We ran PBEsol on Mg2RhCuO6 (space group R3) (+1% [11-20] uniaxial strain) (remark: doubtful: the average over energy may be far from the value at the Fermi level itself, and can even change the other way) and found that its DOS near EF (about ±0.2 eV) is 0.660 states/eV per atom.